Computed values

A C atom (bonded to 4 Si at 1.87 to 1.89 Å; 3.2 Å from the defect's centre; 3.7 Å into the 4H-SiC from the interface) at a C vacancy (charge 0; 5.6 Å into the 4H-SiC from the interface) in a stack of SiO<sub>2</sub>/4H-SiC(1-100) stack was studied in HSE06 (remark: one small model of the interface), where its IAO partial charge on C in the ground state equals -1.06 e.